Within LDA, RhAsS [Pca21] is found to have a calculated band gap of 1.08 eV. In experiments on RhAsS (phase not stated), the band gap is 1.2 eV. tetragonal Ru2Ge3 (at 6 GPa) was studied in SCAN, where its calculated band gap equals 0.38 eV. As measured, Ru2Ge3 (high-temperature, P-4c2) at ambient pressure has a band gap of 0.34 eV (thermal gap). Ta3Mo [Immm] (on the lattice of Zr3Mo) was studied in LDA, where its calculated band gap equals 0.00 eV. AuSn2In [P4/mmm] was studied in HSE06, where its calculated band gap equals 0.00 eV.